DFT results

WC run on trigonal BaSrSc4O8 [P-31m], with the lattice vectors of BaSrAl4O8 finished: theoretical energy gap = 4.6 eV
hybrid DFT (HSE06) run on tetragonal CsZn4P2As [P4/mmm] finished: theoretical energy gap = 1.0 eV
hybrid DFT (HSE06) run on MgAl2O4 [Cmcm], +2.4% biaxial strain in the (001) plane finished: theoretical energy gap = 6.6 eV
hybrid DFT (HSE06) run on orthorhombic Hg2Ge2SeS [Fmm2] finished: theoretical energy gap = 0.0 eV